First-principles data

When the etch step (*O)SiF3 + ClF3(g) → *OClF2 + SiF4(g) (ClF3 breaking the last Si-O back bond; once the site has reacted with 2 HF) on (101) surface of α-cristobalite SiO2 with a single-silanol density of 4.9 nm⁻² (cell area 1.63 nm²) is calculated with r2SCAN+rVV10 (remark: the saddle covers only a later part of the step; charges from the smooth valence density), the transition-state Bader charge q of the reacting silicon atom is 3.31 e, the transition-state Bader charge q of the reacting oxygen atom is -1.39 e, the transition-state Bader charge q of the reacting chlorine atom is 1.27 e and the transition-state Bader charge q of the reacting fluorine atom is -0.76 e.